C5H3BrO2 in P21/c; r2SCAN+rVV10 shifted to the HSE06 gap; direct absorption onset at α = 1 μm⁻¹: 3.60 eV; calculated absorption onset energy minus bandgap: 0.18 eV; direct absorption onset at α = 10 μm⁻¹: 3.82 eV; coefficient of direct absorption for 589 nm light: 0.00 per μm; ideal solar cell efficiency for a 0.5 μm thick absorber with direct absorption only: 0.8 %
CsAgSeBr6 in P312; HSE06 hybrid DFT; calculated band gap Eg: 2.6 eV
radium iron plutonium oxide Ra2FePuO6 in Fm-3m; r2SCAN+U; energy separation between the spin-up and spin-down valence band maxima: 0.48 eV; opposite-spin CBM relative to the overall CBM: 0.61 eV
Ti4MnRh5 in P4/mmm; r2SCAN meta-GGA; occupation n_3d per Ti atom: 2.7; occupied Ti 3d band center relative to the Fermi level: -2.95 eV; occupation n_3d per Mn atom: 5.5; occupied Mn 3d band center relative to the Fermi level: -3.26 eV; occupation n_4d per Rh atom: 8.3; occupied Rh 4d band center relative to the Fermi level: -3.55 eV
zirconium nickel rhodium arsenide Zr3Ni2Rh2As4 in Pm; r2SCAN meta-GGA; occupation n_4d per Zr atom: 3.1; occupied Zr 4d band center relative to the Fermi level: -2.76 eV; occupation n_3d per Ni atom: 8.9; occupied Ni 3d band center relative to the Fermi level: -2.16 eV; occupation n_4d per Rh atom: 8.3; occupied Rh 4d band center relative to the Fermi level: -2.76 eV
La-In-Ga compound La4In3Ga in P4/mmm; r2SCAN meta-GGA; interband ε2 at 3 eV: 9.5; interband ε2 at 5 eV: 5.7
cesium silver neptunium sulfide Cs2AgNp3S8 in P1; r2SCAN+rVV10; average Bader charge of Cs: 0.84 e; average Bader charge of Ag: 0.49 e; average Bader charge of Np: 2.03 e; average Bader charge of S: -1.03 e
P2Pd8S in C2/m; r2SCAN meta-GGA; heat of formation: -0.4 eV per atom